{"formula": "CaMgAgGa", "sg": "F-43m", "xc": "r2SCAN meta-GGA", "heat of formation [eV/atom]": -0.3}
{"formula": "Au3Bi4", "sg": "C2/m", "xc": "r2SCAN+rVV10", "minimum Au–Au interatomic distance [Å]": 2.77, "nearest-neighbour bond length d(Au–Bi) [Å]": 2.82}